Task: estimate the r2SCAN with HSE06 band edges result for Va_O in ILaO9V2 [Pbcm] (crystallographic site 4d, (x, y, z) = (0.48, 1.0, 0.25)).
Answer: 0–0 transition energy for electron capture starting from charge state +1 1.98 eV, lattice reorganization energy λ (e⁻ capture, initial q = +1) 0.76 eV, average vibrational quantum for electron capture by a centre of charge +1 60 meV, lower bound on the HR factor for electron capture at charge +1 12.6, classical barrier for nonradiative electron capture in the +1 charge state 0.49 eV and emission peak energy for radiative electron capture in charge state +1 1.22 eV

Task: estimate the r2SCAN result for a dilute Au solute in delta-WN [P-6m2] (remark: it replaces W).
Answer: enthalpy of solution at saturation 1.95 eV and solute misfit volume 6.1 Å³ per solute atom

Q: What does r2SCAN with HSE06 band edges give for Mn_Sc in zircon-type scandium orthoarsenate (remark: further charges may be stable)?
A: The no. of unpaired e⁻ (charge +1) is 3, the no. of unpaired e⁻ (charge 0) is 4, the no. of unpaired e⁻ (charge -1) is 5 and the no. of unpaired e⁻ (charge -4) is 4.

Q: What does r2SCAN give for Va_W^0 in Bi2WO6 (bismuth tungsten oxide) [Pca2_1] (W-rich chemical potentials)?
A: The total moment difference (final − initial) is 0.0 μB.

Q: What does r2SCAN give for the (101) face of CrH2 (chromium(II) hydride) [I4/mmm] (outermost layer H, subsurface Cr)?
A: The direction-averaged surface stress (tensile positive) is 2.6 N/m.

Q: What does DD-RSH-CAM give for O vacancy in rhombohedral LaAlO3 [R-3c] (remark: further charges may be stable)?
A: The photoluminescence linewidth at 300 K for recombination of a valence-band hole with the defect in charge state +1 is 0.71 eV.

Q: What does r2SCAN+U give for the (112) surface of CaZnFe(AsO4)2(O2) [P-1] (ending in half a plane of Ca over O, from the bulk band edges)?
A: The IP is 8.00 eV.

Task: estimate the HSE06 result for the Te_Si–Sb_Si center in diamond cubic elemental silicon [Fd-3m].
Answer: net spin magnetic moment m_s at defect charge +3 0 μB, net spin magnetic moment m_s at defect charge +2 1 μB, net spin magnetic moment m_s at defect charge +1 0 μB and net spin magnetic moment m_s at defect charge 0 1 μB

Q: What does HSE06 give for the (10-11) face of F6Li2Nb [P-31m] (outermost layer F, subsurface F and Li, from the bulk band edges)?
A: The E_vac − E_CBM is 3.95 eV.

Q: What does r2SCAN+U give for a random substitutional alloy of CaCo0.25Mg0.75Si2O6 [C2/c]?
A: The alloy formation energy relative to the end members is -0.1 meV/atom, the mixing enthalpy interaction parameter is -0.004 eV per shared site, the mass density is 3.39 g/cm^3 and the relative excess volume V^E/V_Vegard is 0.0 %.

Q: What does HSE06 give for the (101) surface of tetragonal YOF [P4/nmm] (ending in OF over Y, from the bulk band edges)?
A: The E_vac − E_CBM is 0.51 eV.

Q: What does r2SCAN give for Va_Ga^0 in Ga3Pd5 [Pbam] (Ga-rich environment, lattice site 4h, frac. coords 0.15 0.85 0.5)?
A: The ΔE_f without atomic relaxation is 1.63 eV and the total moment difference (final − initial) is 0.0 μB.

Task: estimate the r2SCAN+rVV10 result for the (10-11) surface of BaHf4S8 [R-3m] (ending in 2 S over BaHf2).
Answer: vacuum work function 3.95 eV

Task: estimate the HSE06 result for the (001) surface of Ba5Se4S [Immm] (ending in half a plane of BaSe over BaSe, BaSe and BaS, from the bulk band edges).
Answer: IP 4.95 eV

Task: estimate the r2SCAN with HSE06 band edges result for O_F in PdF4 (palladium(IV) fluoride) [Fdd2] (site 16b, x/a = 0.11, y/b = 0.09, z/c = 0.26).
Answer: zero-phonon line for hole capture in charge state -1 2.59 eV, Franck–Condon shift for hole capture at charge -1 0.15 eV, mean phonon energy of the q → q + 1 hole-capture transition with q = -1 58 meV, S (Huang–Rhys, lower bound) for h⁺ capture at q = -1 2.6, classical hole capture barrier from the configuration coordinate diagram (initial charge -1) 9.87 eV and photoluminescence peak energy for radiative recombination of a valence-band hole with the defect in charge state -1 2.44 eV

Q: What does HSE06 give for Va_Mg in CdMgTe2 [Cm] (site 2a: 0.25 0 0.75) (remark: further charges may be stable)?
A: The charge-state transition level (2+/0) referenced to the VBM is 0.50 eV, the charge-state transition level (2+/0) under the CBM is 1.88 eV, the acceptor ionization energy (0/-) is 0.82 eV, the charge-state transition level (0/-) under the CBM is 1.57 eV, the charge-state transition level (-/2-) referenced to the VBM is 0.84 eV and the charge-state transition level (-/2-) under the CBM is 1.54 eV.